Calculated properties

With DFT (r2SCAN), we obtain for Sb substituting for V in tetragonal LaVO4 (I41/amd) (1 in 6) (remark: doubtful: two programs disagree under PBEsol) a substitution energy of 5.1 eV.
Calculations on a Fe<sub>2</sub>RhAu(100) slab (No. 139) (thickness t = 7.6 Å) with AM05 yield a vacuum work function of 4.5 eV.
Calculations on a Nb<sub>5</sub>Mo(010) slab (No. 65) (thickness t = 6.8 Å) with DFT (LDA) yield a near-Fermi-level density of states (DOS, window half-width ≈ 0.2 eV) of 1.179 states/eV per atom.
With mBEEF, we obtain for Se substituting for C (next to 3 Hf and 3 W) in Hf2WTiC4 (R3m) (1 in 16) a near-Fermi-level density of states (DOS, window half-width ≈ 0.4 eV) of 0.214 states/eV per atom.
With hybrid DFT (HSE06), we obtain for a neutral Ga vacancy (site 4 of 4) in ordered Sc<sub>0.125</sub>Ga<sub>0.5</sub>Al<sub>0.375</sub>N (No. 8) (simulation box of 32 atoms) a computed largest gap near E<sub>F</sub> of 1.085 eV, a net spin magnetization integrated over the cell of 3 μB and a maximum spin magnetic moment on a single atom of 0.597 μB.
With PET-MAD-S 1.6 (machine-learned potential), we obtain for a La<sub>6</sub>Te<sub>3</sub>SeS<sub>2</sub>(010) slab (No. 12) (thickness t = 19.3 Å) a γ<sub>surf</sub> of 1.0 J/m2.
With DFT (PBEsol), we obtain for tetragonal SrRuFeGe2 (I-4m2) a heat of formation of -0.4 eV atom⁻¹.
Calculations on Ra<sub>2</sub>AsI (No. 166) with r2SCAN+D3(BJ)-ATM yield an electron effective mass m* of 0.46 m_0.
Calculations on Ag2Te2Se (P-1) with MS-B86bl yield a near-Fermi-level density of states (DOS, window half-width ≈ 0.4 eV) of 0.492 states/eV per atom.
With DFT (PBEsol), we obtain for the (001) surface of LaCoAl (P21/c) (10.1 Å film) a near-Fermi-level density of states (DOS, window half-width ≈ 0.2 eV) of 0.705 states/eV per atom.
Calculations on a neutral Pd vacancy in BaLaPd2Sb2 (P-3m1) (24-atom cell, from the pure elements) with DFT (PBEsol) yield a defect formation energy of 1.2 eV.
With r2SCAN+SOC, we obtain for Pd2AgSb (Fm-3m) a heat of formation of -0.3 eV atom⁻¹.
With DFT (r2SCAN), we obtain for Bi incorporated on the Si sublattice in ZnTiSiO<sub>5</sub> (No. 9) (1 in every 4 substituted) a substitution energy of 7.7 eV.
Calculations on a Ba<sub>2</sub>Sr<sub>8</sub>Mg(110) slab (No. 12) (thickness t = 18.2 Å) with HSEsol yield a vacuum work function of 2.4 eV.
With DFT (PBEsol), we obtain for the (100) surface of TiNbMoCo (Imm2) (9.6 Å film) a mean nearest-neighbor separation of 2.492 Å, a height difference between the highest and lowest nuclei in the film of 8.211 Å and a minimum interatomic distance of 2.361 Å.
Calculations on a Cs<sub>2</sub>PbCl<sub>2</sub>Br<sub>2</sub>(100) slab (No. 139) (thickness t = 14.0 Å) with hybrid DFT (HSE06) yield an electron affinity (EA) of 2.2 eV.